DFT results

- MoNbSe$_8$Ta$_2$ (P$\bar{6}$m2, #187), point defect $\mathrm{Bi_{Ta}}$, 16.7% Bi: HSE06 hybrid DFT electronic DOS in a window of about ±0.4 eV centered on the Fermi energy 0.383 states/eV per atom
- URuSb (P-62m), Pt substituting for Ru (next to 3 Sb and 6 U), 1 in 9: DFT-LDA electronic DOS in a window of about ±0.4 eV centered on the Fermi energy 2.094 states/eV per atom, degree of spin polarisation around E$_F$ 66.75 %, total magnetic moment per cell 19.55 μB, largest single-site spin moment (m$_{max}$) 1.873 μB
- SnTiZr (P$\bar{6}$2m, #189): BLYP electronic DOS in a window of about ±0.4 eV centered on the Fermi energy 0.857 states/eV per atom
- AlCoNiTa (F$\bar{4}$3m, #216): rMS-RPBEl electronic DOS in a window of about ±0.4 eV centered on the Fermi energy 0.866 states/eV per atom
- hexagonal pentaniobium trisilicide, point defect $\mathrm{Cd_{Nb}}$ (8-fold site), 1 in 20: r²SCAN+rVV10 electronic DOS in a window of about ±0.4 eV centered on the Fermi energy 0.626 states/eV per atom
- CoIn$_5$Sc (P4/mmm, #123): GGA-PBEsol electronic DOS in a window of about ±0.4 eV centered on the Fermi energy 0.420 states/eV per atom
- CGaZr$_2$ (R$\bar{3}$m, #166): DFT-LDA electronic DOS in a window of about ±0.4 eV centered on the Fermi energy 0.399 states/eV per atom
- V$_3$W$_5$ (Im$\bar{3}$m, #229), point defect $\mathrm{Ti_{W}}$ (next to 6 V and 2 W), 1 in 20: HSE06 hybrid DFT electronic DOS in a window of about ±0.4 eV centered on the Fermi energy 0.621 states/eV per atom
- Nb$_2$NiS$_4$Se$_2$, point defect $\mathrm{Te_{S}}$ (next to 3 Nb) in a sheet, 1 in 12: GGA-PBEsol electronic DOS in a window of about ±0.4 eV centered on the Fermi energy 0.243 states/eV per atom
- CaPt$_4$Sn$_2$Y (P$\bar{6}$m2, #187): r²SCAN+SOC electronic DOS in a window of about ±0.4 eV centered on the Fermi energy 0.466 states/eV per atom
- ordered Ti$_{0.5}$Zr$_{0.5}$Se$_{1.75}$Te$_{0.25}$ (Pm, #6): r²SCAN-L electronic DOS in a window of about ±0.4 eV centered on the Fermi energy 0.278 states/eV per atom
- ordered Pt$_3$Ga$_{0.5}$Al$_{0.5}$ (P4/mmm, #123): revTPSS electronic DOS in a window of about ±0.4 eV centered on the Fermi energy 0.564 states/eV per atom
- ordered GeS$_{1.5}$Te$_{0.25}$Se$_{0.25}$, nanosheet: GGA-PBEsol electronic DOS in a window of about ±0.4 eV centered on the Fermi energy 0.205 states/eV per atom
- Ca2NiSn2 (C2/m), neutral Ni-on-Sn antisite (9-fold site), 30-atom cell: GGA-PBEsol electronic DOS in a window of about ±0.4 eV centered on the Fermi energy 0.577 states/eV per atom
- Au$_2$PdSn$_3$ (R$\bar{3}$c, #167): r²SCAN+rVV10 electronic DOS in a window of about ±0.4 eV centered on the Fermi energy 0.337 states/eV per atom
- AuRh$_3$Y$_4$ (P4/mmm, #123), point defect $\mathrm{La_{Y}}$ (13-fold site), 1 in 16: GGA-PBEsol electronic DOS in a window of about ±0.4 eV centered on the Fermi energy 0.567 states/eV per atom
- PtNi7Ge5Si3 (Pm): HSE06 hybrid DFT electronic DOS in a window of about ±0.4 eV centered on the Fermi energy 0.218 states/eV per atom
- In$_7$P$_8$Y (P4/mmm, #123), far pair: r2SCAN meta-GGA electronic DOS in a window of about ±0.4 eV centered on the Fermi energy 0.435 states/eV per atom
- Ca$_2$Pd$_9$Zr (P4/mmm, #123), point defect $\mathrm{Co_{Pd}}$ (site 3 of 4), 1 in 18: GGA-PBEsol electronic DOS in a window of about ±0.4 eV centered on the Fermi energy 0.675 states/eV per atom, degree of spin polarisation around E$_F$ -23.55 %, total magnetic moment per cell 2.815 μB, largest single-site spin moment (m$_{max}$) 1.943 μB
- AgZn5Ga4 (R-3m): GGA-PBEsol (remark: doubtful) electronic DOS in a window of about ±0.4 eV centered on the Fermi energy 0.271 states/eV per atom
- C$_4$CrTa$_3$ (P4/mmm, #123): HSE06 hybrid DFT electronic DOS in a window of about ±0.4 eV centered on the Fermi energy 0.240 states/eV per atom, degree of spin polarisation around E$_F$ 16.40 %, largest single-site spin moment (m$_{max}$) 2.483 μB
- Ge$_6$Nb$_2$Ta (C222, #21), point defect $\mathrm{Bi_{Ge}}$ (next to 5 Ge, 2 Nb and 3 Ta), 16.7% Bi: DFT-LDA electronic DOS in a window of about ±0.4 eV centered on the Fermi energy 0.403 states/eV per atom
- AlBaPd$_2$ (R$\bar{3}$m, #166), point defect $\mathrm{Zn_{Al}}$, 1 in 8: AM05 electronic DOS in a window of about ±0.4 eV centered on the Fermi energy 0.452 states/eV per atom
- Ge$_2$Hf$_3$ (P4/mbm, #127), point defect $\mathrm{Pt_{Ge}}$, 1 in 12: HSE06 hybrid DFT electronic DOS in a window of about ±0.4 eV centered on the Fermi energy 0.518 states/eV per atom